First-principles data

crystal & space group & system & functional & remark & isotropic part of the ⁸⁹Y hyperfine tensor [MHz] & A$_{dip}$(⁸⁹Y) (A∥ = A$_{iso}$ + 2A_dip) [MHz] \\
\hline
cubic Y2O3 & Ia-3 & Mn on Y's site, charge +1, spin 3/2, on the Y site with 6 O at a mean 2.28 Å, about S6 symmetry, nucleus: Y with 6 O at 2.24 to 2.37 Å, 3.44 Å from the atom with the most spin, mean of 6 alike & PBEsol on HSE06 geometries & hardly checked against measurements for such a metal; the isotropic part lacks core polarization & -2.67 & -0.31 \\